Computed values

When SrLaVO4 in Aem2 is calculated with PBE+U, the formation energy is -3.24 eV/atom.